We ran HSE06 on Al substituting for Mn in a sheet of CaMnCl4 (1 in 6) and found that its ionization energy is 3.22 eV.
We ran HSE06 on the point defect Cd<sub>Ca</sub> in FeCaPN in P4/nmm, #129 (1 in 8) and found that its energy of substitution is 3.80 eV.
When a (1 0 0)-oriented Pb<sub>4</sub>S<sub>2</sub>SeTe surface in C2/m, #12 (14.0 Å film) is calculated with HSE06@PBE, the ionization energy is 5.70 eV.
When a (1 0 0)-oriented Sr<sub>3</sub>SeTe<sub>2</sub> surface in Immm, #71 (9.1 Å film) is calculated with r2SCAN, the ionization energy is 4.44 eV.
We ran r2SCAN on a (1 1 0)-oriented HgCu<sub>2</sub>SiSe<sub>2</sub>Te<sub>2</sub> surface in Fmm2, #42 (8.9 Å film) and found that its E<sub>vac</sub> − E<sub>F</sub> is 5.37 eV.
When the neutral point defect Va<sub>H</sub> in BaHAt in P4/nmm, #129 (24-atom cell, from the pure elements) is calculated with PBEsol, the formation enthalpy is 1.15 eV.
When the point defect Zr<sub>Bi</sub> (site 3 of 3) in InBi<sub>3</sub>Te<sub>6</sub> in Cm, #8 (1 in 9) is calculated with r2SCAN+D3(BJ) (remark: doubtful: it includes the strain energy of another functional's geometry), the energy of substitution is -1.41 eV.
We ran r2SCAN+rVV10 on a (0 0 1)-oriented Pt<sub>2</sub>Co surface in I4<sub>1</sub>/amd, #141 (11.4 Å film) and found that its E<sub>vac</sub> − E<sub>F</sub> is 5.24 eV.
We ran PBEsol on the neutral point defect Va<sub>Ca</sub> in Pd<sub>9</sub>Ca<sub>2</sub>Sb<sub>4</sub> in P-3m1, #164 (45-atom cell) and found that its DOS near E<sub>F</sub> (about ±0.4 eV) is 0.475 states/eV per atom.
When the point defect In<sub>Zr</sub> in dizirconium silicide in I4/mcm, #140 (1 in 16) is calculated with HSE06, the DOS near E<sub>F</sub> (about ±0.4 eV) is 0.446 states/eV per atom.
When the (10-10) surface of Ca2Pd in P-62m (20.5 Å film) is calculated with r2SCAN, the E<sub>vac</sub> − E<sub>F</sub> is 2.69 eV.
We ran TASK on Zr substituting for Ta in Ta2O5 in Pmmn (25% Zr) (remark: doubtful) and found that its net magnetic moment of the simulation cell (spin only) is 0.240 μB and its highest spin moment of any atom is 0.247 μB.
When a (10-10)-oriented Ga<sub>6</sub>P<sub>5</sub>As surface in P31m, #157 (5.8 Å film) is calculated with SOGGA (remark: doubtful: it includes the strain energy of another functional's geometry), the surface energy is 0.83 J/m2.
We ran LDA (VWN) on titanium(III) nitride and found that its DOS near E<sub>F</sub> (about ±0.4 eV) is 0.411 states/eV per atom.
We ran HSE06 on the neutral point defect Va<sub>Ca</sub> in Bi<sub>4</sub>SnCa<sub>2</sub> in I4/mmm, #139 (28-atom cell, from the pure elements) (remark: doubtful: it includes the strain energy of another functional's geometry) and found that its formation enthalpy is 2.29 eV.
When the point defect Ag<sub>Ir</sub> in IrCa<sub>4</sub>O<sub>6</sub> in R-3c, #167 (1 in 4) is calculated with HSE06 (remark: doubtful), the calculated widest band gap in the vicinity of the Fermi level is 2.032 eV and the net magnetic moment of the simulation cell (spin only) is 6 μB.